At the r2SCAN+rVV10 level, a C atom (in C5H9O2; bonded to H, O and 2 C) of reacted acetylacetone (enol) (turned into C5H9O2 (with H from the slab, on Si)) on α-cristobalite SiO₂(101) with 4.9 Si-H groups per nm² (coverage 0.61 per nm²) (remark: other products may be lower) shows a d(C–H) of 1.10 Å, a d(C–O) of 1.46 Å, a minimum C–C bond length of 1.50 Å, a longest C-C bond distance of 1.52 Å and a z − z(top heavy atom of the adsorbate-free surface) of 2.1 Å. According to r2SCAN+rVV10, a C atom (bonded to H, 2 C and Hf) of intact adsorbed HfCp(NMe2)3 on hydroxylated (0001) slab of wurtzite ZnO (bridging OH: 5.6 nm⁻²) (coverage 0.92 per nm²) (remark: the slab has an unscreened polarization field; partly dissociated, with a bond stretched by over 18%; a bond of the surface opens) has a d(C–H) of 1.09 Å, a minimum C–C bond length of 1.43 Å, a longest C-C bond distance of 1.44 Å, a d(C–Hf) of 2.46 Å and a z − z(top heavy atom of the adsorbate-free surface) of 1.5 Å.